Simulation summary

HfAuAl (space group P-6m2), (11-20) surface, 8.8 Å film | DFT (r2SCAN) | work function φ: 4.7 eV
cubic MgRh₂In (110) (space group #225), 4.4 Å slab | DFT (r2SCAN) | work function φ: 4.3 eV
tetragonal lanthanum monoantimonide (LaSb) (space group #123), (110) slab, 8.8 Å slab | hybrid DFT (HSE06) | work function φ: 3.5 eV
orthorhombic MoPt₆Ni₅ (001) (space group #71), 11.4 Å slab | DFT (PBEsol) | work function φ: 5.3 eV
ScCo6Ge6 (space group P6/mmm), (10-11) surface, 7.5 Å film | DFT (LDA) | work function φ: 4.9 eV
monoclinic divanadium trioxide (V₂O₃) (space group #12), (100) slab, 9.9 Å slab | hybrid DFT (HSE06) | work function φ: 5.0 eV; vs experimental value: V2O3 (R-3c): work function 4.9 eV (average for clean surface)
hexagonal HfPtGe (101̄0) (space group #189), 17.4 Å slab | r²SCAN-L | work function φ: 3.5 eV
CaPtAl, (100) film, about 7 Å thick, with Si for the outermost Al | HISS+SOC | work function φ: 4.1 eV
rhombohedral AuBi₂Sb (101̄0) (space group #166), 6.2 Å slab | DFT (LDA) | work function φ: 4.6 eV
tetragonal TiTa₂NbC₄ (100) (space group #119), 6.6 Å slab | DFT (PBEsol) | work function φ: 3.5 eV
cubic ZrAu₂Al (110) (space group #225), 9.3 Å slab | DFT (PBEsol) | work function φ: 4.6 eV
HfVO₄, film with its surfaces parallel to the (001) planes, ~10 Å thick ({110} of the parent tetragonal lattice) | mBEEF | work function φ: 7.7 eV
FeCo2B, (010) film, about 10 Å thick, with Pd for the outermost Co | DFT (LDA) | work function φ: 4.8 eV
tetragonal V₈W (101) (space group #139), 11.3 Å slab | SG4 | work function φ: 3.8 eV
orthorhombic IrRh₃ (110) (space group #47), 8.8 Å slab | DFT (LDA) | work function φ: 5.5 eV
FrCrSe2 (space group R3m), (11-20) surface, 5.8 Å film | DFT (r2SCAN) | work function φ: 3.2 eV
K2NiF4-type SRO214 (001), 19.0 Å slab | DFT (PBEsol) | work function φ: 2.5 eV
hexagonal CePtIn (101̄0) (space group #189), 19.5 Å slab | DFT (PBEsol) | work function φ: 3.1 eV
hexagonal UHg₂ (112̄0) (space group #191), 10.1 Å slab | DFT (r2SCAN) | work function φ: 4.1 eV
tetragonal Ti₂NbAl₅ (100) (space group #139), 9.8 Å slab | HISS | work function φ: 4.2 eV
CuGa₂AsTe₂, film with its surfaces parallel to the (100) planes, slab thickness of about 10 Å, indexed in the ordered cell, As atoms nearest the surface replaced with Sb | DFT (PBEsol) | work function φ: 4.1 eV
triclinic Mg₆InBi₅ (010) (space group #2), 19.6 Å slab | BEEF-vdW | work function φ: 4.1 eV
orthorhombic V₅Mn₆Ge (010) (space group #65), 6.0 Å slab | DFT (r2SCAN) (remark: doubtful) | work function φ: 4.6 eV
tetragonal LaAuZn₂Ge (100) (space group #107), 8.5 Å slab | DFT (r2SCAN) | work function φ: 3.5 eV